First-principles data

trigonal InSiSe$_3$ in P-31m / G0W0 with spin-orbit coupling / calculated band gap: 1.9 eV
monoclinic Al$_2$O$_3$ in Cc / r2SCAN+rVV10 / calculated band gap: 4.6 eV; vs measured: Al2O3 (phase not stated): band gap 8.7 eV
monoclinic Sr$_7$ZnW$_{16}$O$_{48}$ in Cm / r2SCAN+U / calculated band gap: 1.9 eV
β-Zn$_2$V$_2$O$_7$ in C2/m / an optimally tuned hybrid with spin-orbit coupling / calculated band gap: 3.9 eV